Simulation summary

With transition-state theory on optB88-vdW//r2SCAN+rVV10, we obtain for H2 adsorbed on amorphous HfO2 with 6.7 OH per nm², carrying the product of O-H* + Ru(cymene)(chd) → O-Ru(cymene)(chd·H)* (1.19 nm² cell, gas at 10 Pa) (remark: not checked against measurements; one patch of a glass that a learned potential made) a log10(equilibrium coverage) of the molecularly adsorbed species at 250 °C, as a fraction of sites and with reactions neglected of -7.7. With transition-state theory on r2SCAN+rVV10, we obtain for (cyclopentadienyl)indium adsorbed on a full inhibitor layer of aniline (bound by aniline → C6H6N* + ½ H2; 4.5 per nm²) on bare TiN(100) (1.78 nm² cell, gas at 10 Pa) (remark: not checked against measurements; its electronic state is in doubt; with estimated vibrations) a log10(equilibrium coverage) of the molecularly adsorbed species at 250 °C, as a fraction of sites and with reactions neglected of -10.1. With transition-state theory on r2SCAN+rVV10, we obtain for bis(cyclopentadienyl)nickel adsorbed on a full inhibitor layer of (dimethylamino)trimethylsilane (bound by SiMe3(NMe2) → SiC5H14N* + ½ H2; 1.9 per nm²), less one molecule per cell, on bare Ru(0001) slab (1.57 nm² supercell, gas pressure 10 Pa) (remark: not checked against measurements; with estimated vibrations) a log10(equilibrium coverage) of the molecularly adsorbed species at 250 °C, as a fraction of sites and with reactions neglected of 0.0. With transition-state theory on r2SCAN+rVV10, we obtain for dicarbonyl(cyclopentadienyl)(ethyl)ruthenium adsorbed on a full inhibitor layer of butanethiol (bound by BuSH → C4H9S* + ½ H2; 6.1 per nm²), less one molecule per cell, on bare Cu(111) slab (1.48 nm² supercell, gas pressure 10 Pa) (remark: not checked against measurements; with estimated vibrations) a log10(equilibrium coverage) of the molecularly adsorbed species at 250 °C, as a fraction of sites and with reactions neglected of -9.8. Calculations on MoCl5 adsorbed on a full inhibitor layer of butanethiol (bound by BuSH → C4H9S* + ½ H2; 6.1 per nm²) on bare W(110) (1.48 nm² cell, gas at 10 Pa) with transition-state theory on rev-vdW-DF2//r2SCAN+rVV10 (remark: not checked against measurements; each molecule is taken to wait as the bound ion; the adsorbed precursor is ionized, so this holds only at about one per cell; with estimated vibrations) yield a log10(equilibrium coverage) of the molecularly adsorbed species at 400 °C, as a fraction of sites and with reactions neglected of -4.0. Calculations on bis(cyclopentadienyl)ruthenium adsorbed on SiO2 (amorphous, 4.1 surface F per nm²) (1.45 nm² supercell, gas pressure 10 Pa) with transition-state theory on optB88-vdW//r2SCAN+rVV10 (remark: not checked against measurements; one patch of a glass that a learned potential made; the slab has a lower form) yield a log10(equilibrium coverage) of the molecularly adsorbed species at 250 °C, as a fraction of sites and with reactions neglected of -5.3. With transition-state theory on r2SCAN+rVV10, we obtain for bis(ethylcyclopentadienyl)ruthenium adsorbed on a full inhibitor layer of 3-hexyne (bound by hexyne + H* → C6H11*; 2.8 per nm²) on OH-terminated wz-CoO(0001), 5.7 bridge-bonded OH per nm², a model for cobalt's native oxide (1.40 nm² supercell, gas pressure 10 Pa) (remark: not checked against measurements; with estimated vibrations) a log10(equilibrium coverage) of the molecularly adsorbed species at 250 °C, as a fraction of sites and with reactions neglected of -8.8. Calculations on H2O adsorbed on a full inhibitor layer of 2,2,6,6-tetramethyl-3,5-heptanedione (enol) (bound by Hthd + NH2* → C11H19O2* + NH3; 1.7 per nm²) on amorphous Si3N4 with 4.3 NH2 and 4.3 NH per nm² (1.16 nm² cell, gas at 10 Pa) with transition-state theory on optB88-vdW//r2SCAN+rVV10 (remark: r2SCAN+rVV10 missed its lab check on layers' densities and losses; one patch of a glass that a learned potential made; the slab has a lower form) yield a log10(equilibrium coverage) of the molecularly adsorbed species at 250 °C, as a fraction of sites and with reactions neglected of -9.0.